DFT results

r²SCAN ΔSCF on r²SCAN+rVV10 geometries gives a surface Co atom (bonded to 9 Co, and to F of the adsorbate; level with the adsorbate-free surface's top heavy atom; one of 6 alike) beside the adsorbed product of the step WF5* → WF4* + F* (earlier: WF6 dissociates at its bond to F) on bare Co(0001) slab (adsorption density 1.19 nm⁻²) (remark: its lab check passed, but had no case like this; the product may have lower forms; about the mean of a spin-split line) a Co 2p3/2 chemical shift referenced to the substrate's own Co 2p3/2 line of -0.10 eV, an initial-state component of the Co 2p3/2 binding energy shift with respect to the substrate line of -0.12 eV and a final-state contribution to the Co 2p3/2 core-level shift relative to the substrate peak of 0.02 eV.